Computed values

1. Li2CaPbCl6 (space group R3, No. 146): r2SCAN computed energy gap 4.5 eV
2. MgCdS2 (space group P4/mmm), on the lattice of MgCdSe2: r2SCAN K0 43 GPa
3. BaAg2GeSSe3 (space group Cm, No. 8), [100] axis strained by -2.25%, remaining dimensions unchanged: HSE06 ⟨dNN⟩ 2.502 Å, shortest Ge nearest-neighbour distance 2.209 Å, first-shell Ge bond distance (max.) 2.349 Å
4. Au2CuIn (space group P4/mmm, No. 123): r2SCAN cell volume per atom 17 Å³/atom